At the RPBE//rev-vdW-DF2 level, *RhCl2 → *RhCl + *Cl over Rh(100) shows an E_TS − E_IS, with the adsorbed reactant as initial state of 0.06 eV.